Sr$_{2}$SnI$_{6}$ [C2/m, No. 12]
functional: rVV10
m$_{h}$* (harmonic average over directions): 0.934 mₑ
polycrystalline shear modulus in the Voigt-Reuss-Hill approximation: 6.44 GPa
VRH Young's modulus: 16.93 GPa
polycrystalline Poisson's ratio ν (Hill average): 0.314

Ta3In [P4/mmm], +1.6% uniaxial strain along [001]
functional: HSE12s
computed bandgap energy: 0.00 eV

LaBiO2S [I4mm]
functional: MACE-MPA-0+D3(BJ) (machine-learned potential)
C$_{11}$: 162.4 GPa
C$_{12}$: 46.47 GPa
C$_{13}$: 32.31 GPa
C$_{33}$: 129.9 GPa
C$_{44}$: -40.70 GPa

Rh$_{3}$Ag$_{2}$Sb [P-3m1, No. 164]
functional: r²SCAN
remark: without LO-TO splitting
top zone-centre optical mode: 210 cm-1